Simulation summary

Q: What does r2SCAN give for SrPd5Ge2 (Immm, No. 71)?
A: The shear modulus of elasticity is 42.9 GPa, the elastic modulus (E) is 114 GPa, the ν is 0.33, the mass density is 8.87 g/cm³, the bulk modulus under hydrostatic loading is 111 GPa and the Ranganathan–Ostoja-Starzewski anisotropy index is 0.48.

Q: What does r2SCAN give for ZrMnPt6 (P4/mmm, No. 123)?
A: The shear modulus of elasticity is 93.6 GPa, the elastic modulus (E) is 247 GPa, the ν is 0.32, the mass density is 17.5 g/cm³, the bulk modulus under hydrostatic loading is 231 GPa and the Ranganathan–Ostoja-Starzewski anisotropy index is 0.34.

Task: estimate the r2SCAN result for ZrMnRuRh (F-43m, No. 216).
Answer: shear modulus of elasticity 72.0 GPa, elastic modulus (E) 191 GPa, ν 0.33, mass density 9.27 g/cm³, bulk modulus under hydrostatic loading 183 GPa and Ranganathan–Ostoja-Starzewski anisotropy index 0.02

Task: estimate the r2SCAN result for SrHgAs2O7 (P-1).
Answer: shear modulus of elasticity 26.4 GPa, elastic modulus (E) 70.6 GPa, ν 0.33, mass density 5.89 g/cm³, bulk modulus under hydrostatic loading 69.3 GPa and Ranganathan–Ostoja-Starzewski anisotropy index 0.71

Task: estimate the r2SCAN result for Zr2AuGa2 (P4/mbm, No. 127).
Answer: shear modulus of elasticity 86.0 GPa, elastic modulus (E) 213 GPa, ν 0.24, mass density 9.37 g/cm³, bulk modulus under hydrostatic loading 135 GPa and Ranganathan–Ostoja-Starzewski anisotropy index 0.29

Task: estimate the r2SCAN+U result for V3O5F3 (Cc).
Answer: shear modulus of elasticity 36.0 GPa, elastic modulus (E) 89.2 GPa, ν 0.24, mass density 3.85 g/cm³, bulk modulus under hydrostatic loading 55.1 GPa and Ranganathan–Ostoja-Starzewski anisotropy index 1.3

Q: What does r2SCAN give for ScCo4Sn6 (I-42m, No. 121)?
A: The shear modulus of elasticity is 56.7 GPa, the elastic modulus (E) is 146 GPa, the ν is 0.29, the mass density is 8.16 g/cm³, the bulk modulus under hydrostatic loading is 114 GPa and the Ranganathan–Ostoja-Starzewski anisotropy index is 0.39.

Task: estimate the r2SCAN+rVV10 result for LaBr2Cl (P21/m).
Answer: shear modulus of elasticity 17.9 GPa, elastic modulus (E) 45.8 GPa, ν 0.28, mass density 4.75 g/cm³, bulk modulus under hydrostatic loading 33.5 GPa and Ranganathan–Ostoja-Starzewski anisotropy index 0.81